First-principles data

| compound | space group | functional | result |
|---|---|---|---|
| GaSbTe(100) surface | #62 | r2SCAN+rVV10 | surface energy 0.5 J/m² |
| Mg2InSbTe2 | #160 | G0W0 from r2SCAN (with r2SCAN's spin-orbit coupling added) | computed least direct gap by G0W0 with spin-orbit coupling 1.33 eV; computed excess of the least direct gap over the band gap by G0W0 with spin-orbit coupling 0.00 eV |
| Tl4Ca3O9 | #12 | r2SCAN+rVV10 | density 8.14 g/cm³; energy above competing phases 7 meV/atom; cohesive energy 4.38 eV/atom |
| Pd3SnO8 | #14 | strained cells' stresses (r2SCAN) | longitudinal modulus, as AMSET was given it 324 GPa |